## Zr<sub>4</sub>PtZn [Cmmm]
GGA-PBEsol results
remark: without LO-TO splitting
highest optical phonon frequency at Γ: 219 cm-1

## Hf<sub>2</sub>WGa<sub>3</sub> [R-3m], in the unit cell of Hf<sub>2</sub>WAl<sub>3</sub>
HSE results
remark: without LO-TO splitting
highest optical phonon frequency at Γ: 313 cm-1

## P2O5 [Fdd2]
GGA-PBEsol results
remark: without LO-TO splitting
highest optical phonon frequency at Γ: 1336 cm-1

## Pb<sub>4</sub>CdSTe<sub>4</sub> [R3m]
PET-OMAD-S (machine-learned potential) results
remark: without LO-TO splitting
highest optical phonon frequency at Γ: 187 cm-1

## TiNi<sub>5</sub> [Cmmm], [001] axis strained by -3%, remaining dimensions unchanged
HSE results
remark: without LO-TO splitting
highest optical phonon frequency at Γ: 297 cm-1

## ordered SiSe<sub>1.5</sub>S<sub>0.5</sub> [Fmm2]
PET-OMAD-S (machine-learned potential) results
remark: without LO-TO splitting
highest optical phonon frequency at Γ: 274 cm-1

## ordered Mg<sub>0.75</sub>Zn<sub>0.25</sub>Se [Amm2], (010) biaxial strain, ε<sub>∥</sub> = +2%, ε<sub>⊥</sub> = 0
r²SCAN results
remark: without LO-TO splitting
highest optical phonon frequency at Γ: 300 cm-1

## BaTa2As2O11 [R-3m]
MACE-MPA-0 (machine-learned potential) results
remark: without LO-TO splitting
highest optical phonon frequency at Γ: 1000 cm-1

## CsZn₂BO₃Cl₂ [R32]
SevenNet-0 (machine-learned potential) results
remark: without LO-TO splitting
highest optical phonon frequency at Γ: 1207 cm-1

## antimonic sulfide [Fdd2]
GGA-PBEsol results
remark: without LO-TO splitting
highest optical phonon frequency at Γ: 473 cm-1

## Hg<sub>3</sub>GeSe<sub>4</sub> [C2]
optPBE-vdW results
remark: doubtful: it relaxed to a cell whose proportions differ from the given one's by over 8%; without LO-TO splitting
highest optical phonon frequency at Γ: 274 cm-1

## Cu<sub>2</sub>HgPbS<sub>4</sub> [I-42m], ε<sub>biax</sub> = -1% in the (001) plane
HSE results
remark: without LO-TO splitting
highest optical phonon frequency at Γ: 320 cm-1